formula & space group & case & theory & remark & γ_surf [J/m2] \\
\hline
(1 0 0) Ga2Mg4Sr surface & Cmmm & slab thickness = 6.8 Å & r²SCAN & - & 0.94 \\
(0 0 1) Zn3Ni4Mn2 surface & C2/m & slab thickness = 22.1 Å & MACE-MPA-0 (machine-learned potential) & - & 1.43 \\
(0 0 1) hafnium(IV) nitride surface & C2/m & slab thickness = 10.8 Å & r2SCAN+rVV10 & - & 1.70 \\
(0001) Al3Co surface & P6_3/mmc & slab thickness = 3.7 Å & BEEF-vdW & - & 1.76 \\
(1 1 0) AuMoZr2 surface & P4/mmm & slab thickness = 7.2 Å & SCAN+rVV10 & doubtful: it includes the strain energy of another functional's geometry & 2.11 \\
(1 0 0) Ni2LaSbN surface & Cmcm & slab thickness = 7.5 Å & r²SCAN & - & 1.20 \\
Ta4N5 & I4/m & (100) surface, 10.2 Å film & HSE & doubtful: it includes the strain energy of another functional's geometry & 2.22 \\
(1 1 0) PbClBr surface & Pnma & slab thickness = 5.9 Å & r²SCAN & - & 0.16 \\
(0 1 0) ordered Cd0.25Zn0.75S surface & Pmn2_1 & slab thickness = 13.4 Å & Stillinger-Weber (force field) & - & 0.92 \\
(1 1 0) WVGeSi3 surface & P4mm & slab thickness = 6.8 Å & r2SCAN+SOC & doubtful: it includes the strain energy of another functional's geometry & 2.15 \\
PtGe2 & Fm-3m & (110) surface, 10.6 Å film & TM & doubtful: it includes the strain energy of another functional's geometry & 0.97 \\
(1 1 0) AgPt2Mo surface & P4/mmm & slab thickness = 7.9 Å & GGA-PBEsol & - & 2.38 \\